Relaxed structures from a DFT study of these cases:
- W on Ga's site with added H near the interface of amorphous SiO2 on β-Ga2O3(-201)
- W on Ga's site near the interface of amorphous SiO2 on β-Ga2O3(-201)

They can include metastable forms and reference structures, such as a clean host or a free molecule. Learned potentials proposed many of the starting structures, and made any amorphous part.

A periodic cell (Ga59HO156Si33W, charge +1, net moment 1 μB), relaxed in r2SCAN:
250
Lattice="10.5862 0 0 0.3246 10.5813 0 0 0 27.0751" pbc="T T T"
Ga 4.101 6.84 0.299
Ga 8.001 0.602 0.37
Ga 10.27 2.897 0.634
Ga 1.765 4.769 0.687
O 9.788 1.115 0.845
O 3.516 5.173 0.857
O 5.825 7.18 0.9
O 8.057 9.404 0.898
O 1.427 3.039 1.137
O 8.975 6.546 1.058
O 2.071 0.336 1.229
Ga 6.382 8.846 1.301
O 10.768 8.889 1.269
O 6.954 1.645 1.421
O 3.04 8.004 1.387
O 4.121 2.389 1.484
O 6.301 4.485 1.463
O 5.143 10.118 1.526
O 9.081 3.864 1.58
O 0.841 5.977 1.698
Ga 4.563 4.099 2.216
Ga 0.158 0.088 2.278
Ga 5.324 1.221 2.336
Ga 7.451 3.247 2.303
Ga 6.591 6.115 2.327
Ga 9.041 8.46 2.268
Ga 2.479 2.103 2.413
Ga 1.48 7.553 2.424
Ga 3.527 9.616 2.408
Ga 9.703 5.462 2.536
O 7.206 8.003 2.973
O 0.796 1.523 3.333
O 1.712 9.318 3.333
O 9.532 10.057 3.268
O 2.991 3.68 3.423
O 5.087 5.685 3.393
O 10.05 7.29 3.421
O 3.492 0.751 3.462
O 5.793 2.883 3.46
O 7.964 5.317 3.453
O 6.362 0.116 3.65
O 8.533 2.295 3.673
O 4.53 8.553 3.686
O 10.719 4.389 3.753
O 2.31 6.548 3.804
Ga 8.039 0.614 4.157
Ga 10.235 2.687 4.206
Ga 1.848 4.824 4.238
Ga 4.043 6.88 4.249
Ga 6.198 9.049 4.239
Ga 1.548 9.425 5.215
Ga 3.408 0.953 5.296
Ga 5.601 3.087 5.259
Ga 7.789 5.217 5.289
Ga 9.952 7.314 5.281
O 5.086 1.423 5.89
O 7.28 3.561 5.899
O 9.472 5.65 5.91
O 1.03 7.786 5.887
O 3.213 9.859 5.862
O 0.067 0.04 6.023
O 7.897 0.725 6.045
O 6.593 6.412 6.014
O 8.743 8.511 5.99
O 2.257 2.154 6.087
O 10.092 2.817 6.089
O 4.445 4.254 6.089
O 1.681 4.926 6.112
O 3.851 7.034 6.099
O 6.024 9.168 6.072
Ga 9.405 10.042 7.017
Ga 6.105 0.361 7.085
Ga 0.705 1.567 7.085
Ga 8.313 2.456 7.076
Ga 2.897 3.675 7.116
Ga 10.513 4.552 7.117
Ga 5.062 5.789 7.077
Ga 2.094 6.67 7.084
Ga 7.221 7.916 7.072
Ga 4.245 8.808 7.082
O 7.634 9.691 8.043
O 9.506 1.215 8.093
O 3.287 5.419 8.119
O 5.452 7.547 8.056
O 2.72 8.199 8.133
O 4.883 10.343 8.143
O 6.79 1.853 8.198
O 1.103 3.326 8.166
O 8.96 3.936 8.216
O 0.554 6.085 8.17
O 1.712 0.504 8.335
O 6.099 4.737 8.342
O 8.281 6.794 8.257
O 10.408 8.967 8.281
O 3.918 2.62 8.389
Ga 9.943 7.287 8.837
Ga 1.53 9.398 8.832
Ga 5.605 3.064 8.942
Ga 7.782 5.155 8.913
Ga 3.393 0.946 8.978
Ga 9.348 1.359 9.927
Ga 5.222 7.697 9.876
Ga 7.406 9.91 9.867
Ga 0.931 3.459 10.03
Ga 3.12 5.537 9.961
O 7.046 8.079 10.159
O 9.126 10.27 10.434
O 4.813 6 10.473
O 0.402 1.807 10.596
O 2.61 3.905 10.624
O 9.779 7.371 10.73
O 1.363 9.448 10.682
O 3.159 1.155 10.803
O 5.613 3.218 10.813
O 7.619 5.251 10.83
O 2.031 6.799 10.755
O 4.254 8.913 10.771
O 5.985 0.323 10.899
O 10.326 4.625 10.942
O 8.307 2.303 11.273
Ga 10.3 9.238 11.585
Ga 0.532 6.194 11.7
W 7.864 7.191 11.704
Ga 5.678 4.872 11.778
Ga 2.714 8.373 11.767
Ga 1.511 0.727 11.897
Ga 6.429 1.845 11.999
Ga 3.528 2.802 12.009
Ga 8.754 4.12 11.995
Ga 4.67 10.466 12.04
H 6.786 8.329 12.158
O 10.414 0.197 12.646
O 8.796 8.716 12.574
O 6.292 6.41 12.66
O 2.936 10.011 12.709
O 4.764 1.614 12.809
O 4.177 4.415 12.841
O 0.73 7.853 12.837
O 1.931 2.314 12.942
Ga 9.137 1.413 12.95
O 1.423 5.16 13.021
O 8.912 5.994 13.004
O 3.657 7.281 13.032
O 6.987 3.693 13.182
O 7.492 0.744 13.349
O 9.688 3.116 13.355
O 5.635 9.464 13.426
Ga 3.093 5.682 13.64
Ga 7.468 9.532 13.627
Ga 0.848 3.543 13.757
Ga 5.34 7.67 13.802
Si 8.42 6.573 14.526
Si 0.58 7.891 14.475
O 7.375 7.835 14.563
Si 6.979 3.852 14.849
O 0.878 9.392 14.938
O 1.674 6.857 15.072
O 9.794 7.239 15.08
O 7.792 5.239 15.21
O 7.652 2.533 15.52
O 5.485 3.961 15.496
O 0.716 4.204 15.457
O 4.816 7.185 15.457
O 9.243 0.375 15.606
O 3.131 5.135 15.645
Si 1.498 5.495 15.975
Si 0.48 10.44 16.102
O 1.122 1.154 16.293
Si 8.095 1.25 16.398
O 3.215 2.777 16.417
Si 4.168 4.074 16.413
Si 4.832 8.017 16.805
O 6.844 0.333 16.876
O 3.886 9.359 16.851
O 6.364 8.47 17.161
Si 2.096 2.006 17.303
O 0.947 5.946 17.392
O 0.508 9.542 17.432
O 8.9 1.704 17.711
O 4.462 4.561 17.93
O 4.218 7.132 18.03
Si 6.737 9.79 18.01
O 2.996 1.053 18.217
O 8.091 4.13 18.174
O 1.278 2.965 18.326
Si 3.792 10.111 18.302
O 9.121 6.422 18.689
Si 4.852 5.887 18.826
O 6.454 6.106 18.79
Si 10.741 6.274 18.775
O 5.349 10.138 18.827
Si 8.436 2.714 18.869
Si 0.983 9.209 18.949
O 7.988 9.531 19.014
Si 7.883 5.452 19.094
O 2.572 9.438 19.154
O 0.727 7.664 19.312
O 7.06 2.186 19.55
Si 0.605 3.445 19.737
O 0.512 5.058 19.756
O 10.541 10.112 19.83
O 9.701 2.819 19.863
O 4.293 5.865 20.339
Si 8.996 9.799 20.269
O 7.877 4.968 20.636
O 8.094 0.451 21.112
Si 6.93 1.553 21.052
O 1.405 3.052 21.059
O 5.477 0.886 21.273
O 9.099 8.554 21.301
O 3.304 10.293 21.727
Si 7.29 4.35 22.023
Si 4.382 5.584 21.953
O 7.321 2.732 22.078
Si 4.131 0.82 22.171
O 3.539 2.303 22.197
O 5.726 4.718 22.181
Si 2.328 3.339 22.351
O 3.016 4.801 22.357
O 0.88 8.796 22.535
Si 9.819 8.66 22.76
Si 2.158 9.783 22.824
O 4.509 6.882 22.918
O 8.267 4.923 23.164
O 1.182 0.587 23.312
O 9.272 10.011 23.491
O 9.314 7.352 23.573
O 4.563 0.502 23.695
O 1.451 3.103 23.721
O 3.061 9.191 24.024
Si 8.264 6.224 24.126
O 6.726 6.64 24.25
Si 0.911 1.728 24.398
Si 5.213 7.177 24.384
O 9.918 1.607 24.75
O 5.518 8.755 24.681
Si 4.4 9.892 24.652
Si 8.989 0.246 24.885
O 8.712 5.801 25.605
O 4.27 6.656 25.577
O 7.669 0.724 25.656
O 1.658 1.44 25.826
O 9.918 9.7 25.908
O 4.075 10.481 26.128
O 0.236 7.228 26.309
O 1.8 9.381 26.333
Si 2.252 0.177 26.668
O 10.713 4.634 26.709
Si 0.368 8.782 26.688
Si 9.785 6.042 26.761

A periodic cell (Ga59HO156Si33W, charge -1, net moment 1 μB), relaxed in r2SCAN:
250
Lattice="10.5862 0 0 0.3246 10.5813 0 0 0 27.0751" pbc="T T T"
Ga 4.114 6.848 0.318
Ga 8.006 0.59 0.395
Ga 10.276 2.887 0.659
Ga 1.775 4.764 0.697
O 9.799 1.101 0.841
O 3.532 5.165 0.825
O 5.843 7.173 0.909
O 8.063 9.389 0.904
O 1.447 3.023 1.107
O 8.98 6.535 1.059
O 2.079 0.329 1.224
O 10.775 8.883 1.269
O 6.949 1.641 1.419
O 3.044 8.005 1.386
Ga 6.392 8.837 1.354
O 4.131 2.374 1.479
O 6.31 4.468 1.461
O 5.147 10.11 1.522
O 9.079 3.861 1.575
O 0.845 5.984 1.681
Ga 4.574 4.084 2.221
Ga 0.173 0.07 2.29
Ga 7.456 3.233 2.325
Ga 6.603 6.096 2.335
Ga 9.054 8.45 2.283
Ga 5.328 1.206 2.357
Ga 2.49 2.091 2.412
Ga 1.496 7.54 2.447
Ga 3.547 9.6 2.435
Ga 9.707 5.458 2.552
O 7.227 7.982 2.985
O 0.806 1.524 3.308
O 1.729 9.308 3.334
O 9.544 10.045 3.264
O 2.993 3.681 3.388
O 5.094 5.669 3.383
O 10.064 7.276 3.424
O 3.51 0.734 3.46
O 5.795 2.862 3.465
O 7.968 5.295 3.457
O 6.392 0.071 3.63
O 8.555 2.258 3.646
O 0.161 4.364 3.716
O 4.574 8.517 3.67
O 2.352 6.52 3.781
Ga 8.054 0.59 4.184
Ga 10.245 2.676 4.211
Ga 1.864 4.81 4.251
Ga 4.072 6.857 4.285
Ga 6.227 9.022 4.285
Ga 1.563 9.405 5.24
Ga 3.435 0.913 5.313
Ga 5.608 3.062 5.281
Ga 7.786 5.212 5.312
Ga 9.953 7.31 5.305
O 1.056 7.748 5.843
O 3.248 9.809 5.838
O 5.122 1.377 5.867
O 7.302 3.53 5.857
O 9.487 5.626 5.873
O 0.062 0.025 5.99
O 2.271 2.134 6.032
O 6.591 6.405 6.024
O 8.73 8.499 5.982
O 7.906 0.699 6.05
O 10.101 2.803 6.069
O 4.452 4.246 6.076
O 1.697 4.911 6.102
O 3.871 7.01 6.117
O 6.032 9.141 6.097
Ga 9.402 10.026 7.047
Ga 6.116 0.338 7.136
Ga 0.717 1.547 7.06
Ga 8.313 2.449 7.089
Ga 2.91 3.651 7.11
Ga 10.508 4.542 7.131
Ga 5.067 5.772 7.131
Ga 2.096 6.647 7.104
Ga 7.219 7.901 7.131
Ga 4.258 8.773 7.136
O 9.522 1.205 8.073
O 1.142 3.281 8.099
O 3.291 5.395 8.134
O 0.538 6.085 8.122
O 5.468 7.521 8.114
O 2.703 8.181 8.107
O 7.638 9.661 8.082
O 4.879 10.327 8.123
O 6.789 1.855 8.165
O 8.944 3.946 8.163
O 10.435 8.923 8.224
O 1.738 0.462 8.268
O 3.945 2.573 8.338
O 6.119 4.694 8.327
O 8.281 6.777 8.281
Ga 1.532 9.38 8.839
Ga 9.946 7.273 8.881
Ga 3.397 0.917 8.97
Ga 5.608 3.036 8.975
Ga 7.781 5.142 8.967
Ga 9.386 1.312 9.93
Ga 1.048 3.353 9.973
Ga 3.147 5.513 10.008
Ga 5.31 7.641 9.999
Ga 7.447 9.807 9.971
O 7.05 8.062 10.368
O 9.189 10.214 10.374
O 0.483 1.709 10.516
O 4.853 5.934 10.503
O 2.711 3.818 10.569
O 10.434 4.514 10.71
O 9.816 7.36 10.728
O 4.2 8.862 10.727
O 1.367 9.409 10.66
O 3.172 1.103 10.774
O 5.625 3.171 10.818
O 7.638 5.156 10.844
O 2.01 6.716 10.791
O 6.006 0.33 10.876
O 8.359 2.25 11.24
Ga 10.307 9.188 11.59
Ga 0.456 6.087 11.74
Ga 5.739 4.808 11.836
Ga 2.674 8.32 11.784
Ga 1.514 0.687 11.894
Ga 8.937 4.037 11.863
W 8.025 7.007 11.92
Ga 6.418 1.832 12.046
Ga 3.537 2.757 12.017
Ga 4.657 10.417 11.979
H 6.933 8.082 12.474
O 10.428 0.179 12.621
O 8.846 8.813 12.635
O 9.389 5.671 12.728
O 2.924 9.978 12.691
O 4.736 1.556 12.801
O 4.184 4.339 12.846
O 0.776 7.875 12.813
O 1.935 2.272 12.926
O 6.236 6.255 12.857
Ga 9.123 1.343 12.957
O 1.477 5.072 13.007
O 3.642 7.261 13.054
O 6.927 3.604 13.167
O 9.723 3.017 13.331
O 5.587 9.444 13.326
O 7.455 0.768 13.381
Ga 3.121 5.632 13.577
Ga 7.422 9.531 13.591
Ga 0.849 3.495 13.759
Ga 5.336 7.665 13.823
Si 8.197 6.832 14.359
Si 0.484 7.922 14.427
Si 6.963 3.951 14.788
O 7.218 8.097 14.832
O 0.828 9.414 14.944
O 7.747 5.367 15.044
O 9.664 7.323 14.951
O 1.544 6.875 15.068
O 7.634 2.652 15.55
O 5.475 4.049 15.501
O 0.723 4.155 15.47
O 4.735 7.269 15.503
O 9.221 0.465 15.597
O 3.09 5.188 15.63
Si 1.437 5.507 15.927
Si 0.451 10.498 16.066
O 1.105 1.214 16.254
Si 8.063 1.339 16.373
O 3.217 2.829 16.428
Si 4.146 4.15 16.388
Si 4.775 8.094 16.839
O 6.818 0.414 16.888
O 3.841 9.447 16.888
Si 2.051 2.084 17.27
O 6.282 8.54 17.283
O 0.883 5.932 17.368
O 0.484 9.655 17.438
O 8.866 1.759 17.711
O 4.422 4.632 17.922
Si 6.688 9.898 18.03
O 4.156 7.21 18.078
O 2.897 1.133 18.244
O 8.034 4.182 18.187
O 1.226 3.042 18.302
Si 3.747 10.21 18.323
Si 10.704 6.32 18.734
O 9.08 6.477 18.697
Si 4.804 5.947 18.821
O 6.408 6.164 18.816
O 5.304 10.3 18.847
Si 8.402 2.765 18.861
Si 0.961 9.27 18.93
Si 7.84 5.512 19.093
O 7.935 9.633 19.05
O 2.543 9.505 19.185
O 0.7 7.716 19.252
O 7.042 2.224 19.576
Si 0.568 3.517 19.714
O 0.474 5.13 19.759
O 10.522 10.146 19.848
O 9.666 2.888 19.859
O 4.26 5.887 20.348
Si 8.976 9.854 20.277
O 7.847 5.031 20.643
O 1.362 3.122 21.047
Si 6.938 1.593 21.075
O 8.115 0.509 21.151
O 5.501 0.899 21.331
O 9.071 8.597 21.305
O 3.318 10.302 21.725
Si 7.277 4.396 22.022
Si 4.365 5.608 21.952
O 3.514 2.33 22.114
O 7.317 2.78 22.097
Si 4.12 0.854 22.167
O 5.71 4.746 22.196
Si 2.308 3.366 22.326
O 3.005 4.822 22.378
O 0.876 8.809 22.518
Si 9.813 8.687 22.751
Si 2.154 9.798 22.805
O 4.503 6.906 22.918
O 8.259 4.958 23.166
O 1.169 0.605 23.273
O 9.281 10.032 23.5
O 9.318 7.376 23.568
O 4.483 0.59 23.722
O 1.463 3.103 23.712
O 3.044 9.215 24.018
Si 8.269 6.253 24.133
O 6.733 6.679 24.259
Si 0.928 1.726 24.391
Si 5.221 7.224 24.37
O 5.53 8.814 24.582
Si 4.385 9.922 24.639
O 9.94 1.607 24.766
Si 9.004 0.251 24.904
O 8.724 5.817 25.603
O 4.291 6.739 25.583
O 7.686 0.729 25.672
O 1.701 1.415 25.795
O 9.926 9.687 25.906
O 4.089 10.447 26.14
O 0.242 7.224 26.305
O 1.802 9.373 26.328
Si 2.265 0.16 26.674
O 10.717 4.628 26.708
Si 0.375 8.773 26.696
Si 9.797 6.035 26.771

A periodic cell (Ga59HO156Si33W, net moment 2 μB), relaxed in r2SCAN:
250
Lattice="10.5862 0 0 0.3246 10.5813 0 0 0 27.0751" pbc="T T T"
Ga 4.104 6.857 0.31
Ga 8.002 0.614 0.38
Ga 10.274 2.907 0.647
Ga 1.769 4.78 0.694
O 9.794 1.123 0.84
O 3.522 5.183 0.847
O 5.831 7.195 0.901
O 8.056 9.414 0.899
O 1.438 3.044 1.125
O 8.973 6.555 1.055
O 2.075 0.341 1.227
Ga 6.383 8.86 1.327
O 10.769 8.899 1.267
O 6.952 1.662 1.419
O 3.04 8.02 1.386
O 4.125 2.398 1.483
O 6.303 4.495 1.459
O 5.142 10.133 1.525
O 9.079 3.883 1.57
O 0.839 5.999 1.682
Ga 4.568 4.109 2.221
Ga 0.165 0.095 2.282
Ga 5.326 1.232 2.347
Ga 7.454 3.262 2.309
Ga 6.596 6.124 2.327
Ga 9.044 8.474 2.273
Ga 2.485 2.114 2.415
Ga 1.484 7.563 2.434
Ga 3.535 9.625 2.423
Ga 9.704 5.478 2.542
O 7.213 8.011 2.976
O 0.801 1.539 3.321
O 1.718 9.329 3.334
O 9.536 10.071 3.261
O 2.994 3.694 3.412
O 7.964 5.324 3.45
O 5.088 5.696 3.386
O 10.055 7.301 3.417
O 3.497 0.761 3.465
O 5.795 2.893 3.462
O 6.375 0.113 3.638
O 8.546 2.302 3.652
O 0.151 4.392 3.727
O 4.55 8.553 3.676
O 2.327 6.548 3.789
Ga 8.044 0.628 4.159
Ga 10.242 2.7 4.208
Ga 1.858 4.832 4.249
Ga 4.053 6.887 4.264
Ga 6.211 9.054 4.261
Ga 1.551 9.437 5.228
Ga 3.413 0.959 5.307
Ga 5.602 3.104 5.268
Ga 7.785 5.243 5.296
Ga 9.947 7.334 5.287
O 5.097 1.43 5.876
O 7.287 3.575 5.881
O 9.484 5.654 5.876
O 1.037 7.788 5.864
O 3.224 9.86 5.852
O 0.064 0.058 6.006
O 7.904 0.755 6.032
O 6.582 6.436 6.003
O 8.729 8.53 5.972
O 2.26 2.167 6.078
O 10.102 2.835 6.077
O 4.441 4.272 6.083
O 1.688 4.937 6.11
O 3.847 7.045 6.103
O 6.02 9.182 6.081
Ga 9.397 10.063 7.017
Ga 6.103 0.382 7.1
Ga 0.706 1.581 7.086
Ga 8.313 2.474 7.074
Ga 2.9 3.687 7.127
Ga 10.513 4.569 7.117
Ga 5.06 5.806 7.094
Ga 2.091 6.684 7.094
Ga 7.213 7.936 7.098
Ga 4.242 8.817 7.11
O 7.647 9.738 8.025
O 9.515 1.238 8.08
O 3.292 5.433 8.128
O 0.547 6.102 8.147
O 5.445 7.552 8.066
O 2.701 8.218 8.121
O 4.878 10.362 8.135
O 6.786 1.882 8.188
O 1.113 3.338 8.156
O 8.962 3.95 8.192
O 8.293 6.771 8.209
O 10.41 8.97 8.245
O 1.715 0.506 8.319
O 6.097 4.736 8.334
O 3.926 2.62 8.378
Ga 9.932 7.301 8.834
Ga 1.515 9.41 8.844
Ga 7.78 5.154 8.919
Ga 3.389 0.953 8.985
Ga 5.601 3.073 8.972
Ga 9.37 1.383 9.924
Ga 5.323 7.714 9.927
Ga 7.441 9.935 9.886
Ga 0.961 3.469 10.03
Ga 3.156 5.56 9.98
O 7.115 8.14 10.065
O 9.171 10.288 10.402
O 4.85 6.018 10.501
O 0.434 1.811 10.575
O 2.642 3.912 10.608
O 9.793 7.367 10.703
O 1.357 9.446 10.685
O 3.16 1.155 10.8
O 5.583 3.215 10.836
O 7.612 5.184 10.809
O 2.04 6.799 10.761
O 4.27 8.919 10.761
O 6.004 0.346 10.917
O 10.346 4.618 10.917
O 8.324 2.303 11.261
Ga 10.276 9.23 11.598
Ga 0.511 6.203 11.692
W 7.851 7.131 11.681
Ga 5.68 4.871 11.813
Ga 2.731 8.369 11.759
Ga 1.513 0.719 11.894
Ga 3.535 2.792 12.003
Ga 8.775 4.118 11.989
Ga 6.423 1.858 12.053
H 6.675 8.219 12.1
Ga 4.685 10.447 12.059
O 10.42 0.201 12.644
O 8.773 8.753 12.569
O 2.935 10.004 12.704
O 4.745 1.596 12.827
O 6.342 6.249 12.847
O 0.721 7.848 12.829
Ga 9.127 1.403 12.929
O 1.931 2.312 12.931
O 4.159 4.395 12.852
O 1.417 5.162 13.012
O 8.955 5.913 12.985
O 3.683 7.277 13.019
O 6.97 3.596 13.198
O 7.486 0.754 13.369
O 9.692 3.098 13.352
O 5.616 9.457 13.463
Ga 3.091 5.689 13.614
Ga 7.449 9.518 13.574
Ga 0.847 3.541 13.739
Ga 5.399 7.621 13.793
Si 8.396 6.53 14.468
Si 0.547 7.866 14.461
O 7.378 7.819 14.563
Si 6.97 3.822 14.849
O 0.848 9.366 14.941
O 1.663 6.851 15.065
O 9.775 7.189 15.054
O 7.795 5.199 15.201
O 5.477 3.938 15.51
O 0.721 4.186 15.452
O 4.802 7.187 15.454
O 9.225 0.348 15.638
O 7.641 2.52 15.561
O 3.124 5.13 15.654
Si 1.491 5.487 15.958
Si 0.464 10.414 16.102
O 1.11 1.128 16.3
Si 8.081 1.23 16.415
O 3.203 2.764 16.428
Si 4.155 4.064 16.41
Si 4.817 8.011 16.797
O 6.822 0.329 16.909
O 3.872 9.355 16.863
O 6.345 8.46 17.18
Si 2.08 1.989 17.301
O 0.938 5.934 17.383
O 0.507 9.52 17.438
O 8.885 1.675 17.738
O 4.448 4.548 17.935
O 4.205 7.125 18.031
Si 6.716 9.779 18.024
O 2.973 1.04 18.232
O 8.091 4.118 18.18
O 1.257 2.945 18.328
Si 3.778 10.1 18.312
O 9.111 6.418 18.687
Si 4.841 5.877 18.816
O 6.444 6.092 18.79
Si 10.732 6.263 18.759
O 5.331 10.129 18.849
Si 8.425 2.703 18.876
Si 0.977 9.19 18.951
O 7.966 9.518 19.034
Si 7.876 5.445 19.089
O 2.563 9.421 19.172
O 0.718 7.646 19.318
O 7.045 2.194 19.568
Si 0.589 3.436 19.733
O 0.496 5.048 19.747
O 10.533 10.093 19.834
O 9.687 2.811 19.877
O 4.292 5.86 20.337
Si 8.987 9.793 20.271
O 7.872 4.97 20.637
O 8.102 0.456 21.113
Si 6.933 1.552 21.063
O 1.389 3.056 21.061
O 5.487 0.871 21.298
O 9.085 8.554 21.314
O 3.306 10.288 21.727
Si 4.382 5.581 21.948
Si 7.29 4.351 22.023
O 7.323 2.732 22.092
Si 4.126 0.822 22.17
O 3.538 2.306 22.163
O 5.725 4.714 22.185
Si 2.326 3.339 22.341
O 3.015 4.8 22.356
O 0.874 8.796 22.538
Si 9.812 8.665 22.767
Si 2.155 9.781 22.821
O 4.51 6.878 22.916
O 8.265 4.929 23.165
O 1.181 0.589 23.301
O 9.271 10.02 23.496
O 9.309 7.358 23.584
O 4.529 0.529 23.707
O 1.465 3.098 23.719
O 3.055 9.189 24.022
Si 8.262 6.225 24.134
O 6.723 6.638 24.259
Si 0.922 1.725 24.397
Si 5.214 7.186 24.378
O 5.527 8.77 24.634
Si 4.394 9.893 24.647
O 9.93 1.61 24.752
Si 8.993 0.254 24.892
O 8.716 5.797 25.608
O 4.272 6.692 25.58
O 7.676 0.738 25.661
O 1.681 1.431 25.814
O 9.919 9.703 25.907
O 4.081 10.458 26.133
O 0.23 7.236 26.301
O 1.797 9.382 26.328
Si 2.26 0.17 26.672
O 10.72 4.641 26.707
Si 0.367 8.785 26.691
Si 9.789 6.045 26.767
